{"formula": "Na4PbGe2Se6", "sg": "C2", "xc": "r2SCAN+rVV10", "average partial charge on sodium by Bader partitioning [e]": 0.86, "average partial charge on lead by Bader partitioning [e]": 0.98, "average partial charge on germanium by Bader partitioning [e]": 0.81, "average partial charge on selenium by Bader partitioning [e]": -1.00}
{"formula": "RbCuHg2I6", "sg": "P1", "xc": "r2SCAN+rVV10", "average partial charge on rubidium by Bader partitioning [e]": 0.84, "average partial charge on copper by Bader partitioning [e]": 0.39, "average partial charge on mercury by Bader partitioning [e]": 0.44, "average partial charge on iodine by Bader partitioning [e]": -0.35}
{"formula": "BaMgAgSb2", "sg": "I-4m2", "xc": "r2SCAN+rVV10", "average partial charge on barium by Bader partitioning [e]": 1.32, "average partial charge on magnesium by Bader partitioning [e]": 1.56, "average partial charge on silver by Bader partitioning [e]": -0.34, "average partial charge on antimony by Bader partitioning [e]": -1.27}
{"formula": "SrAg2InS4", "sg": "I-42m", "xc": "r2SCAN", "average partial charge on silver by Bader partitioning [e]": 0.47, "average partial charge on strontium by Bader partitioning [e]": 1.58, "average partial charge on indium by Bader partitioning [e]": 1.32, "average partial charge on sulfur by Bader partitioning [e]": -0.96}
{"formula": "ordered Ta2.5Nb2.5Rh", "sg": "C2/m", "xc": "r2SCAN", "average partial charge on tantalum by Bader partitioning [e]": 0.15, "average partial charge on niobium by Bader partitioning [e]": 0.40, "average partial charge on rhodium by Bader partitioning [e]": -1.36}
{"formula": "KAgTe", "sg": "P6_3/mmc", "xc": "r2SCAN+rVV10", "average partial charge on potassium by Bader partitioning [e]": 0.79, "average partial charge on silver by Bader partitioning [e]": 0.00, "average partial charge on tellurium by Bader partitioning [e]": -0.79}
{"formula": "Sc8CP3Te4", "sg": "R-3m", "xc": "r2SCAN", "average partial charge on scandium by Bader partitioning [e]": 1.65, "average partial charge on carbon by Bader partitioning [e]": -2.31, "average partial charge on phosphorus by Bader partitioning [e]": -1.93, "average partial charge on tellurium by Bader partitioning [e]": -1.27}
{"formula": "Y3ZnTe2", "sg": "Immm", "xc": "r2SCAN+rVV10", "average partial charge on yttrium by Bader partitioning [e]": 1.62, "average partial charge on zinc by Bader partitioning [e]": -1.86, "average partial charge on tellurium by Bader partitioning [e]": -1.50}